Computed values

Formula; Symmetry; Functional; Remark; Energy of mixing from NiTi and PdTi in the P21/m structure [meV/atom]
Ni3PdTi4; Cm, no. 8; r2SCAN meta-GGA; doubtful: it includes the strain energy of another functional's geometry; 50.37